DFT results

r2SCAN+rVV10//rev-vdW-DF2 gives CH2CCHC(CH2)OH on Mo(111) (remark: the same calculation in rev-vdW-DF2 missed its lab check on binding energies) a ΔG_ads (harmonic approximation, 200 °C, 10 Pa) of -2.96 eV, a ΔG_ads (harmonic approximation, 300 °C, 10 Pa) of -2.64 eV and a ΔG_ads (harmonic approximation, 400 °C, 10 Pa) of -2.33 eV.